{"formula": "near-interfacial arsenic vacancy in the Al2O3/In0.5Ga0.5As(110) system", "case": "at 3.1 Å into In0.5Ga0.5As off interface 1, the In0.5Ga0.5As (110) upper face bordering Al2O3, with bonds to 2 Ga and 2 In", "xc": "DFT-HSE06", "remark": "one site in one model; one charge is only metastable; includes a wider rearrangement of the stack; not converged with the cell's size; this method missed its lab check; includes rebonding", "vertical level above valence band of In0.5Ga0.5As (charge -2 to -3) [eV]": 1.24, "relaxation energy after the vertical transition (charge -2 to -3) [eV]": 0.23, "mass-weighted displacement ΔQ between the charge states (-2/-3) [amu^½ Å]": 4.6}